- wurtzite GaN with Sc on 50% of the cation sites, with the dopants filling adjacent basal planes in turn, stress-free, Ga24Sc24N48 cell, uniform polarization reversal through the layered hexagonal structure: DFT-LDA spontaneous polarization (half the charge switched along c) 116.5 μC/cm²
- wurtzite GaN, (0001) film at +3% biaxial strain, uniform polarization reversal through the layered hexagonal structure: DFT-LDA spontaneous polarization (half the charge switched along c) 125.5 μC/cm²
- wurtzite AlN with 8.33% B on the cation sublattice, Al44B4N48 SQS (one configuration), (0001) film strained biaxially by +1%, homogeneous +P to -P or reverse switching through the layered hexagonal structure: r2SCAN meta-GGA spontaneous polarization (half the charge switched along c) 134.1 μC/cm²
- wurtzite Al0.75Sc0.25N with Zn on 4.17% of the cation sites and O on 4.17% of the anion sites, zero pressure, single Al34Sc12Zn2N46O2 SQS realization, uniform (no nucleation or domain walls) switching through the layered hexagonal structure: DFT-LDA spontaneous polarization (half the charge switched along c) 116.2 μC/cm²
- wurtzite Al0.67Sc0.33N with 2.08% Gd on the cation sublattice, zero pressure, single Al31Sc16GdN48 SQS realization, uniform (no nucleation or domain walls) switching through the layered hexagonal structure: r2SCAN+rVV10 spontaneous polarization (half the charge switched along c) 109.0 μC/cm², mean travel of the anions relative to the cations 1.050 Å, effective charge of an anion over its travel -3.02 e
- wurtzite ZnO with 25% Mg on the cation sublattice, zero pressure, single Zn36Mg12O48 SQS realization, uniform (no nucleation or domain walls) switching through the layered hexagonal structure: DFT (PBEsol) spontaneous polarization (half the charge switched along c) 83.4 μC/cm²
- wurtzite GaN with 25% Sc on the cation sublattice, Ga36Sc12N48 SQS (one configuration), (0001) film strained biaxially by -3%, homogeneous +P to -P or reverse switching through the layered hexagonal structure: r2SCAN meta-GGA spontaneous polarization (half the charge switched along c) 135.0 μC/cm²
- wurtzite Al0.75Sc0.25N with Zn on 6.25% of the cation sites and compensating vacancies on 2.08% of the N sites, stress-free, one quasi-random Al33Sc12Zn3N47 cell, uniform polarization reversal through the layered hexagonal structure: r2SCAN+rVV10 spontaneous polarization (half the charge switched along c) 114.0 μC/cm², mean travel of the anions relative to the cations 1.103 Å, effective charge of an anion over its travel -3.01 e
- wurtzite Al0.75Sc0.25N with 50% Ga on the cation sublattice, zero pressure, single Ga24Sc12Al12N48 SQS realization, uniform (no nucleation or domain walls) switching through the layered hexagonal structure: r2SCAN+rVV10 spontaneous polarization (half the charge switched along c) 121.0 μC/cm², mean travel of the anions relative to the cations 1.183 Å, effective charge of an anion over its travel -3.00 e
- wurtzite GaN with 16.7% Gd on the cation sublattice, Ga40Gd8N48 SQS (one configuration), (0001) film strained biaxially by -1%, homogeneous +P to -P or reverse switching through the layered hexagonal structure: DFT-LDA spontaneous polarization (half the charge switched along c) 127.7 μC/cm²
- wurtzite AlN with Sc on 8.33% of the cation sites, (0001) film at -3% biaxial strain, one quasi-random Al44Sc4N48 cell, uniform polarization reversal through the layered hexagonal structure: r2SCAN+rVV10 spontaneous polarization (half the charge switched along c) 144.9 μC/cm², mean travel of the anions relative to the cations 1.276 Å, effective charge of an anion over its travel -2.90 e
- wurtzite Al0.67Sc0.33N with 16.7% Gd on the cation sublattice, zero pressure, single Al24Sc16Gd8N48 SQS realization, uniform (no nucleation or domain walls) switching through the layered hexagonal structure: DFT (PBEsol) spontaneous polarization (half the charge switched along c) 90.4 μC/cm²
- scandium-doped wurtzite GaN (16.7% of cation sites) with dopants only in alternate basal planes, unstressed, Ga40Sc8N48 simulation cell, collective (uniform) polarization switching through a layered hexagonal intermediate structure: DFT-LDA spontaneous polarization (half the charge switched along c) 128.8 μC/cm²
- noncentrosymmetric orthorhombic Pca2₁ polymorph of HfO2, -1% biaxially strained (111) film, homogeneous polarization reversal by polar/spacer layer interchange: DFT (PBEsol) (remark: not checked against measurements) spontaneous polarization (half the charge switched along c) 56.4 μC/cm²
- wurtzite Al0.67Sc0.33N with 50% Ga on the cation sublattice, zero pressure, single Ga24Sc16Al8N48 SQS realization, uniform (no nucleation or domain walls) switching through the layered hexagonal structure: r2SCAN meta-GGA spontaneous polarization (half the charge switched along c) 116.3 μC/cm²
- wurtzite Al0.75Sc0.25N with 8.33% B on the cation sublattice, Al32Sc12B4N48 SQS (one configuration), (0001) film strained biaxially by -1%, homogeneous +P to -P or reverse switching through the layered hexagonal structure: DFT-LDA spontaneous polarization (half the charge switched along c) 125.0 μC/cm²
- wurtzite AlN with Gd on 33.3% of the cation sites, (0001) film at -1% biaxial strain, one quasi-random Al32Gd16N48 cell, uniform polarization reversal through the layered hexagonal structure: DFT (PBEsol) spontaneous polarization (half the charge switched along c) 112.7 μC/cm²
- wurtzite AlN with 4.17% B on the cation sublattice, Al46B2N48 SQS (one configuration), (0001) film strained biaxially by -1%, homogeneous +P to -P or reverse switching through the layered hexagonal structure: DFT (PBEsol) spontaneous polarization (half the charge switched along c) 140.9 μC/cm²
- wurtzite GaN with 41.7% Sc on the cation sublattice, the Sc atoms filling neighboring basal planes in turn, unstressed, Ga28Sc20N48 simulation cell, collective (uniform) polarization switching through a layered hexagonal intermediate structure: r2SCAN meta-GGA spontaneous polarization (half the charge switched along c) 117.5 μC/cm²
- wurtzite Al0.67Sc0.33N with Ga on 16.7% of the cation sites, (0001) film at 0% biaxial strain, one quasi-random Al24Sc16Ga8N48 cell, uniform polarization reversal through the layered hexagonal structure: r2SCAN meta-GGA spontaneous polarization (half the charge switched along c) 113.3 μC/cm²
- wurtzite Al0.75Sc0.25N with Y on 8.33% of the cation sites, (0001) film at 0% biaxial strain, one quasi-random Al32Sc12Y4N48 cell, uniform polarization reversal through the layered hexagonal structure: r2SCAN+rVV10 spontaneous polarization (half the charge switched along c) 108.8 μC/cm², mean travel of the anions relative to the cations 1.061 Å, effective charge of an anion over its travel -3.01 e
- wurtzite Ga0.75Sc0.25N with Gd on 16.7% of the cation sites, stress-free, one quasi-random Ga28Sc12Gd8N48 cell, uniform polarization reversal through the layered hexagonal structure: r2SCAN meta-GGA spontaneous polarization (half the charge switched along c) 104.8 μC/cm²
- wurtzite Al0.67Sc0.33N with 16.7% B on the cation sublattice, Al24Sc16B8N48 SQS (one configuration), (0001) film strained biaxially by -2%, homogeneous +P to -P or reverse switching through the layered hexagonal structure: r2SCAN meta-GGA spontaneous polarization (half the charge switched along c) 113.5 μC/cm²
- wurtzite ZnO with 4.17% Mg on the cation sublattice, zero pressure, single Zn46Mg2O48 SQS realization, uniform (no nucleation or domain walls) switching through the layered hexagonal structure: r2SCAN+rVV10 spontaneous polarization (half the charge switched along c) 85.1 μC/cm², mean travel of the anions relative to the cations 1.247 Å, effective charge of an anion over its travel -2.00 e